Relaxed structures from a DFT study of Mg on Si's site at the Si core of the Frank partial of vacancy type in SiC (P63mc)

They can include metastable forms and reference structures, such as a clean host or a free molecule. Learned potentials proposed many of the starting structures, and made any amorphous part.

The defect in the perfect supercell (C384MgSi383, net moment 2 μB), relaxed in r2SCAN:
768
Lattice="15.992 -20.1532 0 15.992 20.1532 0 0 0 12.3107" pbc="T T T"
C 15.983 -18.099 0
Si 17.752 -17.615 0
C 17.785 -15.715 0
Si 15.991 -15.12 0
C 10.66 -13.225 0
C 15.992 -13.223 0
C 21.323 -13.227 0
Si 14.215 -12.592 0
Si 19.545 -12.594 0
C 8.884 -10.702 0
C 14.215 -10.697 0
C 19.546 -10.699 0
Si 10.661 -10.076 0
Si 15.992 -10.075 0
Si 21.323 -10.078 0
C 10.661 -8.188 0
C 15.992 -8.187 0
C 21.323 -8.189 0
Si 7.109 -7.561 0
Si 12.439 -7.557 0
Si 17.769 -7.557 0
Si 23.099 -7.559 0
C 7.111 -5.666 0
C 12.439 -5.663 0
C 17.769 -5.663 0
C 23.099 -5.664 0
Si 5.335 -5.045 0
Si 10.663 -5.04 0
Si 15.992 -5.039 0
Si 21.322 -5.04 0
Si 26.653 -5.044 0
C 5.336 -3.156 0
C 10.664 -3.152 0
C 15.993 -3.151 0
C 21.322 -3.152 0
C 26.653 -3.153 0
Si 3.558 -2.53 0
Si 8.887 -2.521 0
Si 14.216 -2.52 0
Si 19.545 -2.521 0
Si 24.875 -2.522 0
C 29.97 -0.71 0
C 3.56 -0.633 0
C 8.889 -0.626 0
C 14.216 -0.626 0
C 19.545 -0.626 0
C 24.872 -0.626 0
Mg 0.008 -0.012 -0.001
Si 5.337 -0.002 0
Si 10.664 -0.002 0
Si 15.992 -0.002 0
Si 21.321 -0.002 0
Si 26.646 0.001 0
C 5.332 1.887 0
C 10.663 1.886 0
C 15.992 1.886 0
C 21.322 1.886 0
C 26.651 1.888 0
Si 7.108 2.518 0
Si 12.439 2.517 0
Si 17.769 2.517 0
Si 23.098 2.518 0
Si 28.43 2.523 0
C 7.109 4.413 0
C 12.439 4.411 0
C 17.769 4.411 0
C 23.099 4.412 0
C 28.431 4.419 0
Si 5.331 5.037 0
Si 10.662 5.035 0
Si 15.992 5.034 0
Si 21.322 5.035 0
Si 26.654 5.039 0
C 10.661 6.924 0
C 15.992 6.923 0
C 21.323 6.924 0
Si 8.884 7.555 0
Si 14.215 7.553 0
Si 19.546 7.554 0
Si 24.876 7.557 0
C 8.884 9.45 0
C 14.215 9.447 0
C 19.546 9.448 0
Si 10.661 10.072 0
Si 15.992 10.069 0
Si 21.324 10.071 0
C 10.66 11.96 0
C 15.992 11.957 0
C 21.325 11.958 0
Si 12.437 12.588 0
Si 17.769 12.588 0
C 12.437 14.482 0
C 17.769 14.483 0
Si 15.993 15.109 0
C 15.994 17.018 0
Si 14.187 17.601 0
Si 15.108 -17.607 1.526
Si 13.324 -15.104 1.542
Si 18.66 -15.107 1.538
C 13.322 -13.217 1.539
C 18.659 -13.219 1.542
Si 11.548 -12.592 1.538
Si 16.88 -12.593 1.538
C 11.548 -10.698 1.538
C 16.881 -10.698 1.539
C 22.211 -10.702 1.539
Si 7.996 -10.079 1.539
Si 13.326 -10.076 1.538
Si 18.657 -10.077 1.539
C 7.997 -8.191 1.539
C 13.327 -8.187 1.539
C 18.658 -8.188 1.539
C 23.988 -8.191 1.538
Si 9.774 -7.558 1.539
Si 15.104 -7.557 1.539
Si 20.434 -7.558 1.538
Si 25.764 -7.562 1.539
C 9.775 -5.664 1.539
C 15.104 -5.662 1.539
C 20.434 -5.663 1.538
C 25.764 -5.666 1.539
Si 7.998 -5.042 1.539
Si 13.328 -5.04 1.539
Si 18.657 -5.04 1.538
Si 23.987 -5.041 1.539
C 2.681 -3.174 1.538
C 8 -3.153 1.539
C 13.328 -3.151 1.538
C 18.657 -3.151 1.538
C 23.987 -3.152 1.539
C 29.311 -3.171 1.55
Si 6.223 -2.522 1.539
Si 11.552 -2.521 1.538
Si 16.881 -2.52 1.538
Si 22.21 -2.521 1.538
Si 27.537 -2.525 1.542
C 6.226 -0.627 1.538
C 11.552 -0.626 1.538
C 16.881 -0.626 1.538
C 22.209 -0.626 1.539
Si 2.688 0.002 1.548
Si 8.001 -0.002 1.538
Si 13.328 -0.002 1.538
Si 18.657 -0.002 1.538
Si 23.984 -0.001 1.539
C 2.665 1.89 1.537
C 7.998 1.886 1.538
C 13.328 1.886 1.538
C 18.657 1.886 1.538
C 23.986 1.887 1.539
C 29.316 1.896 1.541
Si 4.441 2.52 1.538
Si 9.774 2.517 1.538
Si 15.104 2.517 1.538
Si 20.433 2.517 1.538
Si 25.763 2.519 1.539
C 4.445 4.415 1.54
C 9.774 4.412 1.538
C 15.104 4.411 1.538
C 20.434 4.412 1.538
C 25.764 4.414 1.538
Si 7.996 5.036 1.538
Si 13.327 5.035 1.538
Si 18.657 5.035 1.538
Si 23.988 5.037 1.538
C 7.996 6.925 1.538
C 13.327 6.923 1.538
C 18.657 6.923 1.539
C 23.987 6.925 1.539
Si 6.219 7.556 1.539
Si 11.55 7.554 1.538
Si 16.881 7.553 1.539
Si 22.211 7.555 1.539
C 11.549 9.448 1.538
C 16.881 9.447 1.539
C 22.211 9.449 1.539
Si 7.995 10.073 1.539
Si 13.326 10.07 1.539
Si 18.658 10.071 1.538
C 13.326 11.959 1.539
C 18.659 11.959 1.538
Si 15.104 12.587 1.538
Si 20.438 12.588 1.538
C 15.103 14.483 1.538
C 20.44 14.48 1.538
Si 13.324 15.098 1.543
Si 18.665 15.099 1.539
C 15.092 -15.71 1.555
C 27.517 -0.628 1.55
Si 29.296 0.014 1.564
Si 16.9 17.61 1.567
C 0.996 -0.712 1.726
Si 15.987 -20.146 3.094
C 15.989 -18.26 3.076
Si 17.767 -17.633 3.075
C 17.767 -15.736 3.076
Si 15.989 -15.104 3.08
C 10.66 -13.225 3.078
C 15.994 -13.217 3.081
C 21.323 -13.227 3.078
Si 14.215 -12.592 3.077
Si 19.546 -12.593 3.079
C 8.884 -10.702 3.078
C 14.215 -10.697 3.078
C 19.547 -10.699 3.079
Si 10.661 -10.077 3.078
Si 15.993 -10.076 3.078
Si 21.323 -10.078 3.078
C 10.662 -8.188 3.078
C 15.992 -8.187 3.078
C 21.323 -8.189 3.077
Si 7.109 -7.561 3.078
Si 12.439 -7.557 3.078
Si 17.769 -7.557 3.077
Si 23.099 -7.559 3.077
C 7.11 -5.666 3.078
C 12.439 -5.663 3.078
C 17.769 -5.663 3.077
C 23.099 -5.665 3.077
Si 5.334 -5.044 3.078
Si 10.663 -5.04 3.078
Si 15.992 -5.039 3.077
Si 21.322 -5.04 3.077
Si 26.651 -5.044 3.079
C 5.336 -3.156 3.078
C 10.664 -3.152 3.078
C 15.993 -3.151 3.077
C 21.322 -3.152 3.077
C 26.65 -3.155 3.08
Si 3.561 -2.525 3.078
Si 8.887 -2.521 3.078
Si 14.216 -2.52 3.077
Si 19.545 -2.521 3.077
Si 24.873 -2.522 3.079
C 3.581 -0.629 3.091
C 8.888 -0.626 3.077
C 14.216 -0.626 3.077
C 19.545 -0.626 3.077
C 24.868 -0.627 3.08
C 30.203 -0.63 3.082
Si 5.348 0.001 3.081
Si 10.664 -0.002 3.077
Si 15.992 -0.002 3.077
Si 21.321 -0.002 3.077
Si 26.64 0.003 3.089
C 5.335 1.888 3.077
C 10.663 1.886 3.077
C 15.992 1.886 3.077
C 21.322 1.886 3.077
C 26.65 1.889 3.08
Si 7.11 2.519 3.077
Si 12.439 2.517 3.077
Si 17.769 2.517 3.077
Si 23.098 2.518 3.078
Si 28.428 2.525 3.078
C 7.109 4.413 3.078
C 12.439 4.411 3.077
C 17.769 4.411 3.077
C 23.099 4.412 3.077
C 28.426 4.418 3.079
Si 5.331 5.037 3.078
Si 10.662 5.035 3.077
Si 15.992 5.034 3.077
Si 21.322 5.036 3.077
Si 26.651 5.039 3.078
C 10.661 6.923 3.077
C 15.992 6.923 3.077
C 21.322 6.924 3.078
Si 8.884 7.555 3.077
Si 14.215 7.553 3.077
Si 19.546 7.554 3.077
Si 24.876 7.557 3.078
C 8.884 9.449 3.077
C 14.215 9.447 3.077
C 19.546 9.448 3.078
Si 10.66 10.071 3.077
Si 15.992 10.07 3.077
Si 21.323 10.072 3.078
C 10.66 11.96 3.078
C 15.992 11.959 3.078
C 21.324 11.96 3.078
Si 12.437 12.587 3.079
Si 17.77 12.588 3.078
C 12.435 14.481 3.081
C 17.77 14.482 3.078
Si 15.989 15.098 3.082
C 15.985 16.98 3.088
Si 14.214 17.624 3.08
Si 15.102 -17.628 4.614
C 15.102 -15.735 4.618
Si 13.326 -15.112 4.617
Si 18.656 -15.115 4.615
C 13.326 -13.224 4.616
C 18.658 -13.226 4.617
Si 11.55 -12.595 4.616
Si 16.882 -12.591 4.617
C 11.55 -10.7 4.616
C 16.882 -10.697 4.617
C 22.211 -10.702 4.616
Si 7.996 -10.079 4.616
Si 13.327 -10.076 4.616
Si 18.658 -10.076 4.617
C 7.997 -8.19 4.617
C 13.327 -8.188 4.616
C 18.658 -8.187 4.617
C 23.987 -8.191 4.616
Si 9.774 -7.559 4.617
Si 15.104 -7.557 4.616
Si 20.434 -7.558 4.616
Si 25.764 -7.562 4.617
C 9.774 -5.664 4.617
C 15.104 -5.662 4.616
C 20.434 -5.663 4.616
C 25.763 -5.667 4.617
Si 7.998 -5.041 4.617
Si 13.328 -5.039 4.616
Si 18.657 -5.04 4.616
Si 23.986 -5.042 4.617
C 2.666 -3.154 4.616
C 8 -3.153 4.617
C 13.328 -3.151 4.616
C 18.657 -3.151 4.616
C 23.986 -3.153 4.617
C 29.315 -3.156 4.618
Si 6.224 -2.522 4.617
Si 11.552 -2.521 4.616
Si 16.881 -2.52 4.616
Si 22.209 -2.521 4.616
Si 27.539 -2.522 4.617
C 0.89 -0.63 4.636
C 6.23 -0.627 4.62
C 11.553 -0.626 4.616
C 16.881 -0.626 4.616
C 22.208 -0.626 4.617
C 27.537 -0.626 4.619
Si 2.67 -0.001 4.617
Si 8.004 -0.002 4.617
Si 13.329 -0.002 4.616
Si 18.656 -0.002 4.616
Si 23.982 -0.001 4.619
Si 29.312 0.001 4.62
C 2.665 1.887 4.616
C 7.999 1.887 4.616
C 13.328 1.886 4.616
C 18.657 1.886 4.616
C 23.985 1.887 4.617
C 29.316 1.889 4.616
Si 4.443 2.518 4.616
Si 9.775 2.518 4.616
Si 15.104 2.517 4.616
Si 20.433 2.517 4.616
Si 25.762 2.521 4.617
C 4.442 4.413 4.616
C 9.774 4.412 4.616
C 15.104 4.411 4.616
C 20.434 4.412 4.616
C 25.762 4.415 4.617
Si 7.997 5.036 4.617
Si 13.327 5.034 4.616
Si 18.657 5.035 4.616
Si 23.986 5.037 4.617
C 7.996 6.925 4.616
C 13.327 6.923 4.616
C 18.657 6.923 4.616
C 23.987 6.925 4.616
Si 6.219 7.556 4.616
Si 11.55 7.553 4.616
Si 16.881 7.553 4.616
Si 22.211 7.555 4.616
C 11.549 9.448 4.616
C 16.881 9.447 4.616
C 22.211 9.449 4.617
Si 7.995 10.073 4.616
Si 13.326 10.069 4.617
Si 18.658 10.071 4.616
C 13.326 11.957 4.617
C 18.658 11.959 4.617
Si 15.102 12.586 4.618
Si 20.435 12.592 4.616
C 15.1 14.479 4.619
C 20.435 14.487 4.616
Si 13.325 15.107 4.618
Si 18.658 15.109 4.616
Si 16.88 17.628 4.618
C 15.988 -18.262 6.155
Si 17.768 -17.634 6.155
C 17.768 -15.739 6.155
Si 15.991 -15.113 6.155
C 10.661 -13.226 6.155
C 15.993 -13.224 6.155
C 21.323 -13.228 6.155
Si 14.216 -12.594 6.155
Si 19.546 -12.596 6.155
C 8.885 -10.702 6.155
C 14.216 -10.699 6.155
C 19.546 -10.701 6.155
Si 10.662 -10.078 6.155
Si 15.993 -10.075 6.155
Si 21.323 -10.078 6.155
C 10.662 -8.189 6.155
C 15.992 -8.187 6.155
C 21.323 -8.189 6.155
Si 7.108 -7.56 6.155
Si 12.439 -7.557 6.155
Si 17.769 -7.557 6.155
Si 23.099 -7.56 6.155
C 7.109 -5.665 6.155
C 12.439 -5.663 6.155
C 17.769 -5.662 6.155
C 23.099 -5.665 6.155
Si 5.332 -5.042 6.155
Si 10.663 -5.04 6.155
Si 15.992 -5.039 6.155
Si 21.322 -5.041 6.155
Si 26.651 -5.043 6.155
C 5.333 -3.153 6.155
C 10.664 -3.152 6.155
C 15.993 -3.151 6.155
C 21.321 -3.152 6.155
C 26.65 -3.154 6.155
Si 3.556 -2.522 6.155
Si 8.888 -2.521 6.155
Si 14.216 -2.52 6.155
Si 19.545 -2.521 6.155
Si 24.874 -2.521 6.155
C 3.559 -0.627 6.155
C 8.891 -0.626 6.155
C 14.216 -0.626 6.155
C 19.544 -0.626 6.155
C 24.873 -0.626 6.155
C 30.202 -0.627 6.155
Si 5.337 -0.002 6.155
Si 10.666 -0.002 6.155
Si 15.992 -0.002 6.155
Si 21.319 -0.002 6.155
Si 26.648 0 6.155
Si 31.974 0.007 6.155
C 5.332 1.886 6.155
C 10.664 1.886 6.155
C 15.992 1.886 6.155
C 21.321 1.886 6.155
C 26.651 1.888 6.155
Si 7.109 2.518 6.155
Si 12.44 2.517 6.155
Si 17.769 2.517 6.155
Si 23.097 2.519 6.155
Si 28.428 2.521 6.155
C 7.108 4.412 6.155
C 12.439 4.411 6.155
C 17.769 4.411 6.155
C 23.098 4.413 6.155
C 28.428 4.416 6.155
Si 5.33 5.036 6.155
Si 10.662 5.035 6.155
Si 15.992 5.034 6.155
Si 21.322 5.036 6.155
Si 26.652 5.039 6.155
C 10.662 6.923 6.155
C 15.992 6.923 6.155
C 21.322 6.924 6.155
Si 8.884 7.555 6.155
Si 14.215 7.553 6.155
Si 19.546 7.554 6.155
Si 24.876 7.557 6.155
C 8.884 9.45 6.155
C 14.215 9.447 6.155
C 19.546 9.448 6.155
Si 10.661 10.072 6.155
Si 15.992 10.069 6.155
Si 21.323 10.073 6.155
C 10.66 11.96 6.155
C 15.993 11.957 6.155
C 21.323 11.961 6.155
Si 12.437 12.589 6.155
Si 17.769 12.59 6.155
C 12.435 14.484 6.155
C 17.769 14.485 6.155
Si 15.991 15.106 6.155
C 15.989 16.995 6.155
Si 14.214 17.63 6.155
Si 15.102 -17.629 7.696
C 15.102 -15.735 7.692
Si 13.326 -15.113 7.693
Si 18.656 -15.115 7.695
C 13.326 -13.224 7.694
C 18.658 -13.226 7.693
Si 11.55 -12.595 7.694
Si 16.882 -12.591 7.693
C 11.55 -10.7 7.694
C 16.882 -10.697 7.693
C 22.211 -10.702 7.694
Si 7.996 -10.079 7.694
Si 13.327 -10.076 7.694
Si 18.658 -10.076 7.693
C 7.997 -8.19 7.693
C 13.327 -8.188 7.694
C 18.658 -8.187 7.694
C 23.987 -8.191 7.694
Si 9.774 -7.559 7.694
Si 15.104 -7.557 7.694
Si 20.434 -7.558 7.694
Si 25.764 -7.562 7.694
C 9.774 -5.664 7.694
C 15.104 -5.662 7.694
C 20.434 -5.663 7.694
C 25.763 -5.667 7.693
Si 7.998 -5.041 7.694
Si 13.328 -5.039 7.694
Si 18.657 -5.04 7.694
Si 23.986 -5.042 7.694
C 2.666 -3.154 7.694
C 8 -3.153 7.693
C 13.328 -3.151 7.694
C 18.657 -3.151 7.694
C 23.986 -3.153 7.693
C 29.315 -3.156 7.692
Si 6.224 -2.522 7.693
Si 11.552 -2.521 7.694
Si 16.881 -2.52 7.694
Si 22.209 -2.521 7.694
Si 27.539 -2.522 7.693
C 0.89 -0.63 7.673
C 6.23 -0.627 7.69
C 11.553 -0.626 7.694
C 16.881 -0.626 7.694
C 22.208 -0.626 7.693
C 27.537 -0.626 7.692
Si 2.67 -0.001 7.693
Si 8.004 -0.002 7.692
Si 13.329 -0.002 7.694
Si 18.656 -0.002 7.694
Si 23.982 -0.001 7.691
Si 29.312 0.001 7.69
C 2.665 1.887 7.695
C 7.999 1.887 7.694
C 13.328 1.886 7.694
C 18.657 1.886 7.694
C 23.985 1.887 7.693
C 29.316 1.889 7.694
Si 4.443 2.518 7.694
Si 9.775 2.518 7.694
Si 15.104 2.517 7.694
Si 20.433 2.517 7.694
Si 25.762 2.521 7.693
C 4.442 4.413 7.694
C 9.774 4.412 7.694
C 15.104 4.411 7.694
C 20.434 4.412 7.694
C 25.762 4.415 7.693
Si 7.997 5.036 7.694
Si 13.327 5.034 7.694
Si 18.657 5.035 7.694
Si 23.986 5.037 7.694
C 7.996 6.925 7.694
C 13.327 6.923 7.694
C 18.657 6.923 7.694
C 23.987 6.925 7.694
Si 6.219 7.556 7.694
Si 11.55 7.553 7.694
Si 16.881 7.553 7.694
Si 22.211 7.555 7.694
C 11.549 9.448 7.694
C 16.881 9.447 7.694
C 22.211 9.449 7.693
Si 7.995 10.073 7.694
Si 13.326 10.069 7.693
Si 18.658 10.071 7.694
C 13.326 11.957 7.693
C 18.658 11.959 7.693
Si 15.102 12.586 7.692
Si 20.435 12.592 7.694
C 15.1 14.479 7.691
C 20.435 14.487 7.694
Si 13.325 15.107 7.692
Si 18.658 15.109 7.694
Si 16.88 17.628 7.692
Si 15.987 -20.146 9.216
C 15.989 -18.26 9.234
Si 17.767 -17.633 9.236
C 17.767 -15.736 9.234
Si 15.989 -15.105 9.23
C 10.66 -13.225 9.233
C 15.994 -13.217 9.229
C 21.323 -13.227 9.232
Si 14.215 -12.592 9.233
Si 19.546 -12.593 9.231
C 8.884 -10.702 9.232
C 14.215 -10.698 9.232
C 19.547 -10.699 9.232
Si 10.661 -10.077 9.232
Si 15.993 -10.076 9.233
Si 21.323 -10.078 9.232
C 10.662 -8.188 9.232
C 15.992 -8.187 9.233
C 21.323 -8.189 9.233
Si 7.109 -7.561 9.232
Si 12.439 -7.557 9.233
Si 17.769 -7.557 9.233
Si 23.099 -7.559 9.233
C 7.11 -5.666 9.232
C 12.439 -5.663 9.233
C 17.769 -5.663 9.233
C 23.099 -5.665 9.233
Si 5.334 -5.044 9.232
Si 10.663 -5.04 9.232
Si 15.992 -5.039 9.233
Si 21.322 -5.04 9.233
Si 26.651 -5.044 9.231
C 5.336 -3.156 9.232
C 10.664 -3.152 9.232
C 15.993 -3.151 9.233
C 21.322 -3.152 9.233
C 26.65 -3.155 9.23
Si 3.561 -2.524 9.232
Si 8.887 -2.521 9.232
Si 14.216 -2.52 9.233
Si 19.545 -2.521 9.233
Si 24.873 -2.522 9.232
C 3.581 -0.629 9.219
C 8.888 -0.626 9.233
C 14.216 -0.626 9.233
C 19.545 -0.626 9.233
C 24.868 -0.627 9.23
C 30.203 -0.63 9.228
Si 5.348 0.001 9.229
Si 10.664 -0.002 9.233
Si 15.992 -0.002 9.233
Si 21.321 -0.002 9.233
Si 26.64 0.003 9.221
C 5.334 1.888 9.233
C 10.663 1.886 9.233
C 15.992 1.886 9.233
C 21.322 1.886 9.233
C 26.65 1.889 9.23
Si 7.11 2.519 9.233
Si 12.439 2.517 9.233
Si 17.769 2.517 9.233
Si 23.098 2.518 9.233
Si 28.428 2.525 9.232
C 7.109 4.413 9.232
C 12.439 4.411 9.233
C 17.769 4.411 9.233
C 23.099 4.412 9.233
C 28.426 4.418 9.231
Si 5.331 5.037 9.232
Si 10.662 5.035 9.233
Si 15.992 5.034 9.233
Si 21.322 5.036 9.233
Si 26.651 5.039 9.232
C 10.661 6.923 9.233
C 15.992 6.923 9.233
C 21.322 6.924 9.232
Si 8.884 7.555 9.233
Si 14.215 7.553 9.233
Si 19.546 7.554 9.233
Si 24.876 7.557 9.232
C 8.884 9.449 9.233
C 14.215 9.447 9.233
C 19.546 9.448 9.232
Si 10.66 10.071 9.233
Si 15.992 10.07 9.233
Si 21.323 10.072 9.232
C 10.66 11.96 9.232
C 15.992 11.959 9.232
C 21.324 11.96 9.232
Si 12.437 12.587 9.231
Si 17.77 12.588 9.232
C 12.435 14.481 9.229
C 17.77 14.482 9.232
Si 15.989 15.098 9.228
C 15.985 16.979 9.222
Si 14.214 17.624 9.23
C 0.996 -0.712 10.585
Si 29.296 0.014 10.746
Si 16.9 17.611 10.742
Si 15.108 -17.608 10.784
C 15.092 -15.71 10.755
Si 13.324 -15.104 10.768
Si 18.66 -15.107 10.772
C 13.322 -13.217 10.771
C 18.659 -13.219 10.769
Si 11.548 -12.592 10.772
Si 16.88 -12.593 10.772
C 11.548 -10.698 10.772
C 16.881 -10.698 10.771
C 22.211 -10.702 10.771
Si 7.996 -10.079 10.771
Si 13.326 -10.076 10.772
Si 18.657 -10.077 10.771
C 7.997 -8.191 10.771
C 13.327 -8.187 10.771
C 18.658 -8.188 10.771
C 23.988 -8.191 10.771
Si 9.774 -7.558 10.771
Si 15.104 -7.557 10.771
Si 20.434 -7.558 10.771
Si 25.764 -7.562 10.771
C 9.775 -5.664 10.771
C 15.104 -5.662 10.771
C 20.434 -5.663 10.772
C 25.764 -5.666 10.771
Si 7.998 -5.042 10.771
Si 13.328 -5.04 10.771
Si 18.657 -5.04 10.772
Si 23.987 -5.041 10.771
C 2.681 -3.174 10.771
C 8 -3.153 10.771
C 13.328 -3.151 10.771
C 18.657 -3.151 10.772
C 23.987 -3.152 10.771
C 29.311 -3.171 10.76
Si 6.223 -2.522 10.771
Si 11.552 -2.521 10.771
Si 16.881 -2.52 10.772
Si 22.21 -2.521 10.771
Si 27.537 -2.525 10.768
C 6.226 -0.627 10.771
C 11.552 -0.626 10.771
C 16.881 -0.626 10.772
C 22.209 -0.626 10.771
C 27.517 -0.629 10.76
Si 2.688 0.002 10.761
Si 8.001 -0.002 10.772
Si 13.328 -0.002 10.772
Si 18.657 -0.002 10.772
Si 23.984 -0.001 10.771
C 2.665 1.89 10.773
C 7.998 1.886 10.772
C 13.328 1.886 10.772
C 18.657 1.886 10.772
C 23.986 1.887 10.771
C 29.316 1.896 10.769
Si 4.441 2.52 10.772
Si 9.774 2.517 10.772
Si 15.104 2.517 10.772
Si 20.433 2.517 10.772
Si 25.763 2.519 10.771
C 4.445 4.415 10.77
C 9.774 4.412 10.771
C 15.104 4.411 10.772
C 20.434 4.412 10.772
C 25.764 4.414 10.772
Si 7.996 5.036 10.772
Si 13.327 5.035 10.771
Si 18.657 5.035 10.771
Si 23.988 5.037 10.772
C 7.996 6.925 10.772
C 13.327 6.923 10.771
C 18.657 6.923 10.771
C 23.987 6.925 10.771
Si 6.219 7.556 10.771
Si 11.55 7.554 10.771
Si 16.881 7.553 10.771
Si 22.211 7.555 10.771
C 11.549 9.448 10.771
C 16.881 9.447 10.771
C 22.212 9.449 10.771
Si 7.995 10.073 10.771
Si 13.326 10.07 10.771
Si 18.658 10.071 10.771
C 13.326 11.959 10.771
C 18.659 11.959 10.771
Si 15.104 12.587 10.772
Si 20.438 12.588 10.771
C 15.103 14.483 10.772
C 20.44 14.48 10.771
Si 13.324 15.098 10.767
Si 18.665 15.099 10.771
